Calculated properties

[PBE] Ag2S (Cmcm), -2.4% biaxial strain in the (100) plane: calculated band-gap energy = 0.64 eV [expt.: unstrained Ag2S (α): band gap = 0.9 eV (bulk, approximate)]
[MACE-MPA-0 (machine-learned potential)] ZnCrTe2 (Pmmm, No. 47) (remark: not the ground state): atomic volume = 23.9 Å3/atom